First-principles data

Tl4MnFe3O8 (C2/m)
functional: r²SCAN
highest spin moment of any atom: 4.090 μ_B

trigonal Co2Ag2AlAs (P3m1, #156), ε_[0001] = +3%, uniaxial
functional: optB86b-vdW
remark: doubtful
highest spin moment of any atom: 0.000 μ_B

K2Mn2O3 (P21/c)
functional: LDA
highest spin moment of any atom: 4.707 μ_B

tetragonal LaTiO2Te (P4/mmm, #123)
functional: LAK
remark: doubtful
highest spin moment of any atom: 0.522 μ_B

orthorhombic KTi2VF10 (Fdd2, #43)
functional: r²SCAN
highest spin moment of any atom: 2.570 μ_B

rhombohedral LaTiAl2O6 (R32, #155), lattice parameters set to LaYAl2O6 values
functional: HSE
highest spin moment of any atom: 0.784 μ_B

HCrO2 (Cmcm)
functional: LDA
highest spin moment of any atom: 2.798 μ_B

Gd2Ni14Sn3 (R3m)
functional: PBE+U
highest spin moment of any atom: 6.910 μ_B

cubic Fe3AlSi (Pm-3m, #221)
functional: LDA
highest spin moment of any atom: 1.851 μ_B

rhombohedral manganese sulfide (MnS) (R-3m, #166), -1.2% isotropic strain within the (0001) plane
functional: LDA
highest spin moment of any atom: 4.343 μ_B
experiment: unstrained MnS (α, Fm-3m): ordered moment 5 μB (for Mn, 4.2 K)

monoclinic Y2Co17C (C2/m, #12)
functional: GGA-PBE
highest spin moment of any atom: 1.660 μ_B

hexagonal Fe2Se3O9 (P63/m, #176), ε_[0001] = +1.5%, uniaxial
functional: r²SCAN
remark: not the ground state
highest spin moment of any atom: 4.118 μ_B
E_strain: 0.918 meV/atom
axial stress under uniaxial loading (tensile positive): 1.669 GPa

rhombohedral Pb3V4O13 (R3m, #160)
functional: r²SCAN
highest spin moment of any atom: 0.000 μ_B

orthorhombic chromium niobate (CrNbO4) (Cmmm, #65), collinear AFM, moments changing sign from one (110) plane to the next
functional: GGA-PBE
highest spin moment of any atom: 2.314 μ_B
energy relative to the FM-initialized state: -9.05 meV per Cr atom

monoclinic TiVO4 (P21/c, #14)
functional: PBE+U
highest spin moment of any atom: 1.050 μ_B

GdScO3 (Pnma)
functional: LAK
highest spin moment of any atom: 6.707 μ_B

monoclinic GdGaAl2O6 (Cm, #8)
functional: HSE06+D3(BJ)
highest spin moment of any atom: 6.774 μ_B

Sr2MnO4 (I4/mmm)
functional: GGA-PBE
highest spin moment of any atom: 2.454 μ_B
experiment: ordered moment 2.42 μB (K2NiF4 type, for Mn, along c, neutron diffraction)

monoclinic ordered MnS0.5Te0.5 (Cm, #8)
functional: optB88-vdW
highest spin moment of any atom: 4.178 μ_B

monoclinic CdMnS2 (Cm, #8), ε_[100] = +1.2%, uniaxial
functional: GGA-PBE
highest spin moment of any atom: 4.192 μ_B
E_strain: 0.486 meV/atom
axial stress under uniaxial loading (tensile positive): 0.591 GPa

FePt3Ni2 (Pmmm)
functional: GGA-PBE
highest spin moment of any atom: 3.005 μ_B

monoclinic K2NiV2O7 (P2, #3)
functional: PBE+U
highest spin moment of any atom: 1.790 μ_B

Ba2Mn3As2O2 (I-4m2)
functional: HSE
highest spin moment of any atom: 3.977 μ_B

Ba2Mn2O5 (Ima2)
functional: r²SCAN
highest spin moment of any atom: 3.930 μ_B